Simulation summary

We ran DD-PBE0 on HSE06 geometries on Co incorporated on the Mg sublattice in MgO (charge +2, spin 1/2, about D3d symmetry, nucleus: Mg with 6 O at 2.07 to 2.13 Å, 2.99 Å from the atom with the most spin, mean of 12 alike) (remark: the isotropic part lacks core polarization) and found that its isotropic ²⁵Mg hyperfine coupling a is -0.69 MHz and its axial ²⁵Mg hyperfine coupling b (A∥ = a + 2b) is -0.25 MHz.